Simulation summary

Task: estimate the r²SCAN result for As1 At1 Mn1 O2 (P2₁/m, #11).
Answer: separation of the two highest valence bands in the VBM spin channel 0.03 eV